Calculations on rhombohedral TlZn<sub>2</sub>TaO<sub>6</sub> (R3) with r²SCAN+rVV10 yield a net magnetization of 0.00 μ_B/atom. Calculations on V2RhIr (Amm2) with DFT (r2SCAN) (remark: the magnetic order is undecided) yield a largest local moment of 0.37 μ_B, a saturation magnetisation μ_0M_s of 0.00 T, a magnitude of the spin polarisation of the Fermi-level density of states of 0.0 % and an energy of the lowest non-ferromagnetic order relative to the ferromagnetic state of -2 meV per magnetic atom. Calculations on tetragonal Cs<sub>2</sub>CaH<sub>4</sub> (I4/mmm) with r²SCAN+rVV10 yield a net magnetization of 0.00 μ_B/atom. Calculations on orthorhombic BaYCuPo<sub>3</sub> (Cmcm) with hybrid DFT (HSE06) yield a calculated energy band gap of 0.96 eV. Calculations on Pt3In3Ga4 (Im-3m) (no spin) with r²SCAN+rVV10 yield a ΔH<sub>f</sub> of -0.54 eV atom⁻¹. With optB86b-vdW, we obtain for rhombohedral Sc<sub>2</sub>BI<sub>2</sub> (R-3m) a calculated energy band gap of 0.00 eV. With r²SCAN+rVV10, we obtain for tetragonal Cs<sub>2</sub>(HF<sub>2</sub>)I (P4/mbm) a D<sub>calc</sub> of 4.42 g/cm3, an energy above the lowest-energy combination of other phases of 4 meV atom⁻¹ and an E<sub>coh</sub> of 3.42 eV atom⁻¹. With DFT (r2SCAN), we obtain for tetragonal Pd<sub>6</sub>Tl<sub>2</sub>B (I4/mmm) (non-spin-polarized) a D<sub>calc</sub> of 12.33 g/cm3, an E<sub>coh</sub> of 4.13 eV atom⁻¹ and a N(E<sub>F</sub>) of 0.389 per eV per atom. With DFT (PBE), we obtain for the (110) face of L12 LaPd<sub>3</sub> (Pm-3m) an E<sub>vac</sub> − E<sub>F</sub> of 3.68 eV. With VASP (PBEsol with hybrid band edges), we obtain for CuI, doped with 10^15.1 cm⁻³ Na, grown at 200 °C with anion share 1 a log10 of the hole concentration in cm⁻³ of 19.03, a log₁₀ of the solubility C<sub>sol</sub> in cm⁻³ of 15.68 and a dopant supersaturation of -0.0549 eV. With DFT (r2SCAN), we obtain for TlAsSe₂ (P2₁) a D<sub>calc</sub> of 6.06 g/cm3, an energy above the lowest-energy combination of other phases of 32 meV atom⁻¹ and an E<sub>coh</sub> of 2.77 eV atom⁻¹. With DFT (r2SCAN), we obtain for K2SiF6 (P-3m1) a net magnetization of 0.00 μ_B/atom. Calculations on Ga<sub>2</sub>In<sub>2</sub>As<sub>3</sub>P (strain: +0.5%) with VASP (mBJ) yield a log10(direct Auger coefficient C<sub>n</sub>) of -29.30 cm⁶/s and a height of the lowest X or L valley of 0.420 eV. With our DFT code (PBEsol), we obtain for Si: silicon with 4 O added and 1 Si removed, structure 6a5213 a relative energy (starting structure = 0) of 0.95 eV. Calculations on elpasolite Rb2NaYF6 (Fm-3m) with DFT (r2SCAN) yield a ΔH<sub>f</sub> of -3.58 eV atom⁻¹. With r²SCAN+rVV10, we obtain for rhombohedral BaAg<sub>4</sub>S<sub>3</sub> (R-3m) a D<sub>calc</sub> of 6.26 g/cm3, an energy above the lowest-energy combination of other phases of 42 meV atom⁻¹ and an E<sub>coh</sub> of 3.69 eV atom⁻¹.